Relaxed structures from a DFT study of a free-standing (101) film of 6 cation layers cut from rutile (P42/mnm) SnO2; with 1 × (3 O replaced by 2 N) on each face per 27 Å² cell

They can include metastable forms, forms that only their symmetry keeps from distorting, and reference structures, such as a clean host or a free molecule. Many lattices were held, and may come from another functional. Learned potentials proposed many of the starting structures, and made any amorphous part.

A film (4 N, 18 O and 12 Sn atoms), relaxed in r2SCAN+rVV10:
34
Lattice="4.7479 0 0 0 5.7259 0 0 0 29.5" pbc="T T F"
N 3.524 1.695 6.979
Sn 2.348 0.431 8.131
Sn 4.601 2.97 8.173
N 0.76 4.844 8.557
O 1.307 1.919 9.071
O 3.262 0.512 9.985
O 3.701 3.388 9.956
Sn 0.019 5.019 10.665
Sn 2.33 2.138 10.842
O 0.897 0.913 11.6
O 1.393 3.8 11.583
O 3.271 2.276 12.638
O 3.792 5.127 12.558
Sn 4.704 1.034 13.421
Sn 2.353 3.945 13.429
O 0.904 2.704 14.228
O 1.42 5.587 14.239
O 3.794 1.187 15.261
O 3.278 4.07 15.272
Sn 2.33 0.014 16.08
Sn 4.727 2.829 16.071
O 1.418 1.648 16.942
O 0.896 4.499 16.862
O 3.269 0.134 17.902
O 3.767 2.974 17.918
Sn 4.703 4.637 18.659
Sn 2.392 1.755 18.835
O 0.885 0.538 19.516
O 1.327 3.388 19.544
O 3.684 4.851 20.433
N 3.129 1.927 20.945
Sn 2.225 3.803 21.328
Sn 4.721 0.617 21.37
N 1.154 5.082 22.521

A film (4 N, 18 O and 12 Sn atoms), relaxed in r2SCAN+rVV10:
34
Lattice="4.7479 0 0 0 5.7259 0 0 0 29.4" pbc="T T F"
N 3.573 4.584 7.018
Sn 2.494 0.13 8.211
Sn 4.747 3.317 8.167
N 1.59 2.007 8.591
O 1.043 4.802 9.112
O 3.398 0.551 9.991
O 3.829 3.401 10.018
Sn 2.328 2.181 10.701
Sn 0.015 5.022 10.881
O 0.958 0.957 11.618
O 1.44 3.789 11.649
O 3.313 2.295 12.589
O 3.814 5.17 12.67
Sn 4.744 1.11 13.46
Sn 2.393 3.914 13.465
O 0.951 2.722 14.31
O 1.432 5.582 14.257
O 3.789 1.249 15.289
O 3.332 4.094 15.287
Sn 0.008 2.871 16.145
Sn 2.365 5.725 16.086
O 1.384 1.572 16.975
O 0.967 4.505 16.957
O 3.404 0.193 17.911
O 3.709 3.088 17.904
Sn 2.435 1.77 18.764
Sn 4.738 4.705 18.81
N 1.159 3.18 19.569
N 1.297 0.307 19.962
O 3.239 2.146 20.712
O 3.92 4.92 20.761
Sn 0.382 1.853 21.01
Sn 2.142 4.244 21.027
O 1.14 3.127 22.382

A film (4 N, 18 O and 12 Sn atoms), relaxed in r2SCAN+rVV10:
34
Lattice="4.7479 0 0 0 5.7259 0 0 0 29.4" pbc="T T F"
O 3.514 3.669 7.017
Sn 4.512 2.547 8.371
Sn 2.756 4.943 8.39
O 1.546 1.88 8.635
O 0.866 4.651 8.692
N 3.67 0.762 9.44
N 3.533 3.615 9.828
Sn 2.363 2.096 10.588
Sn 0.062 5.019 10.637
O 1.03 0.878 11.477
O 1.336 3.706 11.509
O 3.341 2.294 12.441
O 3.759 5.221 12.425
Sn 4.744 1.076 13.292
Sn 2.387 3.922 13.276
O 0.962 2.69 14.126
O 1.418 5.561 14.098
O 3.8 1.209 15.117
O 3.318 4.08 15.115
Sn 2.349 0.014 15.928
Sn 4.747 2.831 15.946
O 0.929 4.493 16.731
O 1.43 1.637 16.811
O 3.297 0.14 17.752
O 3.78 2.983 17.781
Sn 4.726 4.642 18.521
Sn 2.412 1.752 18.695
O 0.911 0.534 19.384
O 1.342 3.383 19.407
O 3.698 4.857 20.291
N 3.152 1.929 20.806
Sn 4.74 0.617 21.234
Sn 2.245 3.804 21.187
N 1.17 5.078 22.383
